Computed values

GLLB-SC run on trigonal ordered Sn₀.₅Si₀.₅C [P3m1] finished: harmonic mean of the directional hole effective masses = 0.447 m_0